Simulation summary

formula & symmetry & system & theory & remark & lattice thermal conductivity at room temperature with a boundary scattering length of 20 nm [W/m-K] & lattice thermal conductivity at room temperature with a boundary scattering length of 100 nm [W/m-K] & lattice thermal conductivity at room temperature with a boundary scattering length of 1000 nm [W/m-K] \\
\hline
indium gallium zinc oxide & R3m, rhombohedral & Zr atom occupying a Ga lattice site, orientationally averaged, ordered configuration, 1×10²⁰ cm⁻³ defects in the +1 charge state, without scattering by free carriers & PBEsol (partly with r2SCAN force constants) + T-matrix and Boltzmann transport & the same calculation in r2SCAN missed its lab check on dopants that give free carriers; the defect's scattering is probably a little low; the real, disordered material conducts heat much less well & 5.16 & 9.17 & 15.6 \\
zinc-blende silicon carbide & - & Nb atom occupying a C lattice site, 1E20 defects/cm3 of charge +3, Nb shifted off its lattice site (interstitial-like, adjacent vacancy), phonon scattering by carriers not included & r2SCAN + T-matrix and Boltzmann transport & this method missed its lab check on dopants that give free carriers; the defect's scattering is probably a little low; may not be converged in the phonon mesh & 23.4 & 41.4 & 62.5 \\